At the RPBE on r2SCAN geometries level, one impact of a neutral 25 eV Ar atom on Br-terminated Si(100)-(2×1) (one Br per dimer atom) (normal-incidence trajectory aimed 0.1 Å off the centre of the widest gap between topmost atoms, 1.90 Å from Si 1.2 Å below the top and 0.15 Å from Si 2.5 Å below the top, slab at 0 K) (remark: not checked against measurements; the slab is thin for this impact; not converged with the k-mesh; one trajectory, not a mean) shows a residual energy change of the relaxed slab with the Ar and everything it emitted, at rest, versus the pristine slab and the isolated projectile of 11.07 eV. According to rev-vdW-DF2, the decomposition of surface-bound CH3OH to surface-bound CH2OH and H on Mo(110) with 1.7 coadsorbed C6H6 per nm² (surface cell area 1.75 nm²) (remark: this method missed its lab check on clean surfaces' barriers; the clean surface's cell may differ in width) has a difference in gas-referenced transition-state energy between the covered and clean surfaces (covered − clean) of 0.05 eV. According to HSE06 on r2SCAN geometries, F-substituted cubic SrTiO3 (Pm-3m) ([F] = 2.1×10²¹ cm⁻³, 4.17% of O sites) (periodic charge-neutral doping, pristine r2SCAN lattice constants, SOC not included) (remark: this method missed its lab check; forms that distort the whole host were lower) has a Drude effective mass of the dopant-free host with as many conduction electrons, modelled with rigid bands of 0.729 m₀ and an unscreened intraband plasma energy ħω_p of the dopant-free host with the Fermi level rigidly shifted to the same electron density of 1.99 eV. At the optB86b-vdW on r2SCAN geometries level, vacancy-assisted W migration in intermetallic RuAl (space group #221) (starting from W_Ru + V_Ru, lowest-energy pair with W moved to the Al site) (remark: not checked against measurements; the host rearranges differently round the pair and the lone vacancy) shows a solute–vacancy binding enthalpy at 0 K (positive when the pair is bound) of 0.70 eV. At the harmonic transition-state theory on rev-vdW-DF2 level, the step Ir(1,3-CHD)* + O* ⟶ Ir(cyclo[CH2CHCHCHCHCH])* + OH* on the (100) surface of Ir (chd: 1,3-cyclohexadiene) (remark: this method missed its lab check on barriers) shows a log10 k_fwd (s⁻¹ per site, unit coverages) at 200 °C of 5.1, a log10 k_fwd (s⁻¹ per site, unit coverages) at 300 °C of 6.5, a log10 k_fwd (s⁻¹ per site, unit coverages) at 400 °C of 7.4 and a log10 of the reverse rate coefficient in s⁻¹ per surface site at 300 °C, for unit coverages of the reacting species of 3.0. At the HSE06 level, a defect pair of a N antisite on the B site and O replacing N in h-BN (at the measured lattice, charge 0, spin 1/2, about Cs symmetry, nucleus: O with 2 B at 1.37 Å, part of the defect, 2.3 Å from the atom with the most spin) shows a ¹⁷O HFC principal value Aii (lowest in magnitude) of -20.0 MHz, a ¹⁷O HFC principal value Aii (second largest in magnitude) of -20.0 MHz, a principal component of A(¹⁷O) with the largest absolute value of -33.2 MHz and a core contribution to the ¹⁷O Fermi contact term of 2.75 MHz. According to a mean-field microkinetic model on r2SCAN+rVV10//rev-vdW-DF2 (worse than guessing on published processes), MoI4/H2/NH3 thermal ALD of Mo2N on Mo/N-terminated β-Mo2N(001) (doses: 10 Pa for 2 s then 100 Pa for 10 s then 100 Pa for 10 s, with 5 s purges) (remark: this model missed its lab check; the model lacks some of a nitride's states, so a lack of growth may be false; growth from the precursor alone may be false; saturation is unsure, as dense layers rebuild the surface; self-limited growth, off the film's composition) has a net number of Mo atoms deposited per unit area per cycle at 300 °C of 0.22 atoms/nm², a net number of N atoms deposited per unit area per cycle at 300 °C of 0.22 atoms/nm², a net number of Mo atoms deposited per unit area per cycle at 400 °C of 5.8 atoms/nm² and a net number of N atoms deposited per unit area per cycle at 400 °C of 5.8 atoms/nm². At the transition-state theory on r2SCAN+rVV10 level, a single Al adatom on Cu(111) under 3% of biaxial tension (remark: not checked against measurements; only a scale, as the barrier is under 3 kT) shows a jump rate per path along the easiest diffusion direction at 25 °C of 5.3e+11 s⁻¹, a jump rate per path along the easiest diffusion direction at 100 °C of 7.3e+11 s⁻¹, a jump rate per path along the easiest diffusion direction at 250 °C of 1e+12 s⁻¹ and a jump rate per path along the easiest diffusion direction at 400 °C of 1.3e+12 s⁻¹.